DFT results

crystal; case; functional; remark; maximum C-N bond length within the adsorbate [angstrom]; maximum Al-I bond length within the adsorbate [angstrom]
Al(iPr-amd)I2 adsorbed on Al/Cu-terminated θ-CuAl2(101); iPr-amd: N,N'-diisopropylacetamidinate; rev-vdW-DF2; some starts fell apart, so it may be short-lived; 1.49; 2.73